Simulation summary

Within RPBE, interstitial B at the metastable form of the coincidence interface of Si-terminated NiSi2(111) with N-terminated TiN(111) (area per solute 0.88 nm², supercell with 7:12 surface cells, rotation angle 10.9°, in-plane strains in TiN of -2.8% and -2.8%) (remark: the same calculation in r2SCAN missed its lab check; an idealized interface, with no sites tried inside the TiN; the clean interface may be only metastable; the conductor would break within itself first; the fracture surfaces are metastable) is found to have a ΔW_sep per solute atom (Rice-Wang), solute on the TiN fracture surface, negative for embrittlement of -2.28 eV.
Within RPBE, W substituting for Sc at the Σ3 (112)[1-10] symmetric tilt grain boundary in L1_2 Al3Sc (solute coverage of one atom per 1.64 nm²) (remark: not checked against measurements; the cut leaves faces that lie above the crystal's plain ones) is found to have a change in Griffith work of interfacial separation per solute atom (Rice-Wang, negative if embrittling), solute kept at the site where cleavage finds it of 0.83 eV.
Within PBEsol, Mg at the coincidence interface of Mo(110) with Ta-terminated WC-type TaN(0001) (one solute atom per 1.05 nm², matched at 15:14 surface cells, rotated by 0.4°, TaN strained by 1.4% and -0.7%) (remark: the same calculation in r2SCAN missed its lab check; an idealized interface, with no sites tried inside the TaN) is found to have a ΔW_sep per solute atom (Rice-Wang), solute on the TaN fracture surface, negative for embrittlement of -1.51 eV.
Within RPBE, Mn_Al at the Σ3 (112)[1-10] STGB in CsCl-type IrAl (solute coverage of one atom per 0.88 nm²) (remark: not checked against measurements) is found to have a Rice-Wang change in work of separation per solute atom, solute at its most stable site on either fracture surface (negative if embrittling) of 0.40 eV.
the Si→Mn substitution at the coincident-site-lattice interface of C54 TiSi2(001) and 2H (wurtzite) AlN(000-1) with N termination (interfacial area of 0.79 nm² per solute, 4:9 surface-cell matching, rotated 0.1°, strains of 2.5% and 1.9% applied to AlN, a the shortest and c the longest lattice axis) was studied in r²SCAN (remark: this method missed its lab check; an idealized interface, with no sites tried inside the AlN; the conductor would break within itself first; the fracture surfaces are metastable), where its ΔW_sep per solute atom (Rice-Wang), solute on the TiSi2 fracture surface, negative for embrittlement equals 0.20 eV and its solute-induced change in the work of separation per unit area, with the solute left on the TiSi2 fracture surface equals 0.04 J/m².
Within r²SCAN, Ru substituting for Cu at the (211) twin boundary in θ-CuAl2 (solute coverage of one atom per 0.74 nm²) (remark: not checked against measurements) is found to have a Rice-Wang change in work of separation per solute atom, solute at its most stable site on either fracture surface (negative if embrittling) of 0.02 eV, a change in work of separation per unit area (solute at its most stable site on either fracture surface) of 0.00 J/m² and a free surface segregation energy E_seg (bulk CuAl2 substitutional reference, solute in its lowest-energy site on either fracture surface, exothermic negative) of -0.33 eV.
Within RPBE, O solute at the Σ5(210)[001] STGB in fcc Au (solute coverage of one atom per 0.76 nm²) (remark: only its sign in r2SCAN was checked against measurements) is found to have a change in Griffith work of interfacial separation per solute atom (Rice-Wang, negative if embrittling), solute kept at the site where cleavage finds it of -0.81 eV.
Within PBEsol, the In-doped Σ7(111) twist grain boundary in fcc Cu (solute coverage of one atom per 1.16 nm²) (remark: only its sign in r2SCAN was checked against measurements) is found to have a Rice-Wang change in work of separation per solute atom, solute at its most stable site on either fracture surface (negative if embrittling) of -0.94 eV.